DFT results

Calculations on (1,3-cyclohexadiene)(p-cymene)ruthenium adsorbed on a full inhibitor layer of aniline (bound by aniline → C6H6N* + ½ H2; 1.9 per nm²) on Ru (0001), bare (1.57 nm² surface unit cell) with r2SCAN+rVV10 yield a shortest distance from the molecule's H to the surface's Ru of 2.60 Å, a height of the precursor's Ru above the undisturbed layer's top heavy atom of 2.9 Å and a net Bader charge of the adsorbed molecule of -0.04 e.